{"compound": "Al₄P₃As", "space_group": "P-4m2, tetragonal", "method": "GFN1-xTB (tight binding)", "minimum optical phonon frequency ω_min at the Γ point (imaginary modes negative) [1/cm]": 75.58}